Calculated properties

Crystal	Space group	Method	Result
Tl<sub>2</sub>H<sub>2</sub>S	C2/m	r2SCAN+rVV10	smallest hydrogen–hydrogen separation d<sub>min</sub> 0.75 Å; shortest Tl–S bond length 2.88 Å
Rb3Ca2Br2Cl5	I4/mmm	r2SCAN+rVV10	shortest Ca–Cl bond length 2.66 Å; shortest Ca–Br bond length 2.83 Å; shortest Rb–Br bond length 3.37 Å; shortest Rb–Cl bond length 3.55 Å
Li2UAt6	P-31m	r2SCAN+rVV10	shortest Li–At bond length 3.09 Å; shortest U–At bond length 3.11 Å
K<sub>2</sub>CeHgS<sub>4</sub>	P2/m	r2SCAN+rVV10	shortest Hg–S bond length 2.71 Å; shortest Ce–S bond length 2.73 Å; shortest K–S bond length 3.05 Å
Mg<sub>8</sub>Au<sub>2</sub>In	C2/m	r2SCAN	shortest Mg–Au bond length 2.65 Å; shortest Mg–In bond length 3.01 Å
Y2AcS4	Cmcm	r2SCAN	shortest Y–S bond length 2.70 Å; shortest Ac–S bond length 2.97 Å
Na<sub>3</sub>Mg<sub>2</sub>FeO<sub>6</sub>	C2/m	r2SCAN+U	shortest Fe–O bond length 1.90 Å; shortest Mg–O bond length 2.08 Å; shortest Na–O bond length 2.30 Å
Mg<sub>5</sub>Pt<sub>6</sub>Zn	Cmmm	r2SCAN	shortest Mg–Pt bond length 2.69 Å; shortest Pt–Zn bond length 2.69 Å
Ni3Ir2Cu	Fddd	r2SCAN	shortest Ni–Ir bond length 2.53 Å; shortest Ni–Cu bond length 2.57 Å
Ba<sub>21</sub>Si<sub>2</sub>O<sub>5</sub>	Fd-3m	r2SCAN	shortest Ba–O bond length 2.66 Å; shortest Ba–Si bond length 3.74 Å; smallest barium–barium separation d<sub>min</sub> 3.76 Å
In3GaSn	P21/m	r2SCAN	shortest In–Ga bond length 2.87 Å; shortest Ga–Sn bond length 2.94 Å
CaCu2Sn	P63/mmc	r2SCAN	shortest Cu–Sn bond length 2.59 Å; shortest Ca–Cu bond length 2.99 Å
Sr4MnN4	P-1	r2SCAN	shortest Mn–N bond length 1.78 Å; shortest Sr–N bond length 2.42 Å
MoPd<sub>9</sub>Au<sub>2</sub>	P4/mmm	r2SCAN	shortest Mo–Pd bond length 2.71 Å; smallest palladium–palladium separation d<sub>min</sub> 2.71 Å; shortest Pd–Au bond length 2.78 Å
MgNb<sub>2</sub>C	P6<sub>3</sub>/mmc	r2SCAN	shortest Nb–C bond length 2.18 Å; shortest Mg–Nb bond length 3.12 Å
BaCuBi<sub>2</sub>	Cmcm	r2SCAN+rVV10	shortest Cu–Bi bond length 2.69 Å; shortest Ba–Bi bond length 3.63 Å
CuCrSe4	P21/c	r2SCAN	smallest selenium–selenium separation d<sub>min</sub> 2.39 Å; shortest Cr–Se bond length 2.53 Å; shortest Cu–Se bond length 2.55 Å
Pr<sub>5</sub>GeSi<sub>2</sub>	I4/mcm	r2SCAN	smallest silicon–silicon separation d<sub>min</sub> 2.54 Å; shortest Pr–Si bond length 3.11 Å; shortest Pr–Ge bond length 3.27 Å
NaAuTe<sub>2</sub>	P2<sub>1</sub>/c	r2SCAN+rVV10	shortest Au–Te bond length 2.65 Å; shortest Na–Te bond length 3.14 Å
CuPd2O5	C2/c	r2SCAN+U	shortest Cu–O bond length 1.80 Å; shortest Pd–O bond length 1.94 Å
RbNaCa2Cl6	R3	r2SCAN+rVV10	shortest Ca–Cl bond length 2.69 Å; shortest Na–Cl bond length 2.87 Å; shortest Rb–Cl bond length 3.15 Å
Sr<sub>2</sub>LaUO<sub>6</sub>	P2<sub>1</sub>/c	r2SCAN+U	shortest U–O bond length 2.14 Å; shortest La–O bond length 2.39 Å; shortest Sr–O bond length 2.50 Å
Zn<sub>7</sub>GaAl<sub>4</sub>	P-3m1	r2SCAN	smallest zinc–zinc separation d<sub>min</sub> 2.67 Å; shortest Zn–Al bond length 2.73 Å; shortest Zn–Ga bond length 2.77 Å
Ni<sub>8</sub>RhPt<sub>2</sub>	C2/m	r2SCAN	smallest nickel–nickel separation d<sub>min</sub> 2.44 Å; shortest Ni–Pt bond length 2.52 Å; shortest Ni–Rh bond length 2.52 Å